First-principles data

Q: What does PBEsol with a finer k-mesh on r2SCAN+rVV10 geometries give for a shorted capacitor of polar (Pca21) Hf0.5Zr0.5O2 (001) on Ti-ended TiN(111) and under Ta(110) (8 cation planes thick, ordered alloy, rock-salt TiN and bcc Ta strained to fit the film, abrupt single-domain model, polarization counted from cubic fluorite, at the top electrode) (remark: the same calculation in r2SCAN+rVV10 missed its lab check; includes any change in the interface's bonding)?
A: The change in electron barrier height on polarisation reversal (pointing away from the electrode minus towards it) is -0.58 eV.

Q: What does PBEsol on r2SCAN+rVV10 geometries give for a shorted capacitor of polar (Pca21) Hf0.5Zr0.5O2 (001) on Ti-ended TiN(111) and under Mo(110) (8 cation planes thick, ordered alloy, rock-salt TiN and bcc Mo strained to fit the film, abrupt single-domain model, polarization counted from cubic fluorite, at the bottom electrode) (remark: the same calculation in r2SCAN+rVV10 missed its lab check; includes any change in the interface's bonding)?
A: The change in electron barrier height on polarisation reversal (pointing away from the electrode minus towards it) is 0.54 eV.